First-principles data

N12 predicts that Ba2CaSe3 in P-3m1 has a heat of formation of -1.85 eV/atom.
PBEsol+U gives MgZnZr6O2 in Fm-3m a bulk elastic modulus of 135 GPa.